formula & system & functional & remark & change in initial-state Si 2p binding energy caused by the defect at one atom 3.7 Å from its centre [eV] & initial-state ΔBE(Si 2p) due to the defect (single atom, lower ΔBE of 2 site types 3.8 Å from defect center) [eV] & defect-induced Si 2p core-level binding energy shift (initial-state approximation, mean of 2 atoms at 3.8 Å from the defect centre, higher-valued of 2 groups there) [eV] & mean initial-state Si 2p core-electron binding energy shift (ΔCEBE) induced by the defect on 2 atoms lying 3.9 Å from its centre, the lower in value of 2 classes at that radius [eV] & defect-induced Si 2p core-level binding energy shift (initial-state approximation, mean of 2 atoms at 3.9 Å from the defect centre, higher-valued of 2 groups there) [eV] & change in initial-state Si 2p binding energy caused by the defect at one atom 4.3 Å from its centre [eV] \\
\hline
model 3 of the SiO2/Si(001) interface & Si vacancy (charge 0; 4.8 Å into the Si from the interface; nearest its centre are Si at 2.0 Å, Si at 2.0 Å and Si at 2.0 Å) in a stack & PBEsol on HSE06 geometries & atoms' shifts narrowly missed their lab check; one small model of the interface & -0.09 & -0.12 & -0.04 & -0.16 & -0.03 & -0.04 \\